Simulation summary

Crystal & Space group & Method & Result \\
\hline
GaSnMoO$_6$ & P4$_2$nm & r2SCAN+U & EFG tensor eigenvalue V$_{zz}$ for Ga 3.27 ×10²¹ V/m²; EFG asymmetry parameter η at the Ga site 0.60; Ga NQCC (absolute value) 13.5 MHz; highest-frequency Ga NQR line 7.16 MHz; EFG tensor eigenvalue V$_{zz}$ for Sn 7.31 ×10²¹ V/m²; EFG asymmetry parameter η at the Sn site 0.43 \\
SrZn2InSn & I4mm & r2SCAN & EFG tensor eigenvalue V$_{zz}$ for Sr 1.91 ×10²¹ V/m²; EFG asymmetry parameter η at the Sr site 0.00; Sr NQCC (absolute value) 14.1 MHz; highest-frequency Sr NQR line 2.34 MHz; EFG tensor eigenvalue V$_{zz}$ for Zn -3.21 ×10²¹ V/m²; EFG asymmetry parameter η at the Zn site 0.03 \\
C$_{18}$H$_{10}$Cl$_2$N$_2$ & P2$_1$/c & r2SCAN+rVV10 & EFG tensor eigenvalue V$_{zz}$ for N -8.09 ×10²¹ V/m²; EFG asymmetry parameter η at the N site 0.13; N NQCC (absolute value) 4.00 MHz; highest-frequency N NQR line 3.13 MHz; EFG tensor eigenvalue V$_{zz}$ for Cl 35.3 ×10²¹ V/m²; EFG asymmetry parameter η at the Cl site 0.11 \\
VPt$_9$Sn$_2$ & P4/mmm & r2SCAN & EFG tensor eigenvalue V$_{zz}$ for V -3.30 ×10²¹ V/m²; EFG asymmetry parameter η at the V site 0.00; V NQCC (absolute value) 4.15 MHz; highest-frequency V NQR line 0.890 MHz; EFG tensor eigenvalue V$_{zz}$ for Sn 1.65 ×10²¹ V/m²; EFG asymmetry parameter η at the Sn site 0.00 \\
ZnMnAsO$_6$ & P$\bar{3}$1c & r2SCAN+U & EFG tensor eigenvalue V$_{zz}$ for Zn -0.38 ×10²¹ V/m²; EFG asymmetry parameter η at the Zn site 0.00; Zn NQCC (absolute value) 1.12 MHz; highest-frequency Zn NQR line 0.336 MHz; EFG tensor eigenvalue V$_{zz}$ for Mn 1.46 ×10²¹ V/m²; EFG asymmetry parameter η at the Mn site 0.00 \\
YRuCuGe$_2$ & I$\bar{4}$m2 & r2SCAN & EFG tensor eigenvalue V$_{zz}$ for Y -1.65 ×10²¹ V/m²; EFG asymmetry parameter η at the Y site 0.02; EFG tensor eigenvalue V$_{zz}$ for Ru -5.11 ×10²¹ V/m²; EFG asymmetry parameter η at the Ru site 0.02; Ru NQCC (absolute value) 56.8 MHz; highest-frequency Ru NQR line 17.0 MHz \\
Cu2Au8Zn3 & Cmmm & r2SCAN & EFG tensor eigenvalue V$_{zz}$ for Cu 1.21 ×10²¹ V/m²; EFG asymmetry parameter η at the Cu site 0.28; Cu NQCC (absolute value) 6.46 MHz; highest-frequency Cu NQR line 3.27 MHz \\
Cl1 F2 In1 & P4$_{2}$/mnm, No. 136 & r2SCAN & EFG tensor eigenvalue V$_{zz}$ for In 0.91 ×10²¹ V/m²; EFG asymmetry parameter η at the In site 0.78; In NQCC (absolute value) 17.0 MHz; highest-frequency In NQR line 2.69 MHz; EFG tensor eigenvalue V$_{zz}$ for Cl -13.2 ×10²¹ V/m²; EFG asymmetry parameter η at the Cl site 0.60 \\
K$_2$MgPd$_3$F$_{12}$ & C2/m & r2SCAN & EFG tensor eigenvalue V$_{zz}$ for K 0.57 ×10²¹ V/m²; EFG asymmetry parameter η at the K site 0.38; K NQCC (absolute value) 0.828 MHz; highest-frequency K NQR line 0.424 MHz; EFG tensor eigenvalue V$_{zz}$ for Mg 0.96 ×10²¹ V/m²; EFG asymmetry parameter η at the Mg site 0.26 \\
K$_2$LiLuSb$_2$ & Ibam & r2SCAN+rVV10 & EFG tensor eigenvalue V$_{zz}$ for K -0.42 ×10²¹ V/m²; EFG asymmetry parameter η at the K site 0.38; K NQCC (absolute value) 0.618 MHz; highest-frequency K NQR line 0.316 MHz; EFG tensor eigenvalue V$_{zz}$ for Li 0.057 ×10²¹ V/m²; EFG asymmetry parameter η at the Li site 0.75 \\
K2Cu2SeS & Amm2 & r2SCAN+rVV10 & EFG tensor eigenvalue V$_{zz}$ for S -5.41 ×10²¹ V/m²; EFG asymmetry parameter η at the S site 0.51; S NQCC (absolute value) 9.08 MHz; highest-frequency S NQR line 4.73 MHz \\
K$_2$Fe(SO$_4$)$_2$·6H$_2$O Tutton salt & - & r2SCAN+U & EFG tensor eigenvalue V$_{zz}$ for K -0.79 ×10²¹ V/m²; EFG asymmetry parameter η at the K site 0.86; K NQCC (absolute value) 1.15 MHz; highest-frequency K NQR line 0.642 MHz; EFG tensor eigenvalue V$_{zz}$ for Fe 16.7 ×10²¹ V/m²; EFG asymmetry parameter η at the Fe site 0.22 \\
BaYAgTe2Se & C2/m & r2SCAN+rVV10 & EFG tensor eigenvalue V$_{zz}$ for Ag -2.91 ×10²¹ V/m²; EFG asymmetry parameter η at the Ag site 0.11; EFG tensor eigenvalue V$_{zz}$ for Ba 1.71 ×10²¹ V/m²; EFG asymmetry parameter η at the Ba site 0.33; Ba NQCC (absolute value) 9.78 MHz; highest-frequency Ba NQR line 4.98 MHz \\
Sr$_3$Sn$_2$O$_7$ & Cmcm & r2SCAN & EFG tensor eigenvalue V$_{zz}$ for Sn -4.56 ×10²¹ V/m²; EFG asymmetry parameter η at the Sn site 0.35 \\
BaTeF & C2/m & r2SCAN+rVV10 & EFG tensor eigenvalue V$_{zz}$ for F -0.92 ×10²¹ V/m²; EFG asymmetry parameter η at the F site 0.19 \\
KPbCuBr$_5$ & C2/c & r2SCAN+U+rVV10 & EFG tensor eigenvalue V$_{zz}$ for Cu -13.2 ×10²¹ V/m²; EFG asymmetry parameter η at the Cu site 0.04; Cu NQCC (absolute value) 70.1 MHz; highest-frequency Cu NQR line 35.0 MHz \\